Simulation summary

PBEsol gives the (110) facet of orthorhombic lithium metasilicate (Cmc21) (film 14.0 angstroms in thickness) an ionization potential of 5.8 eV.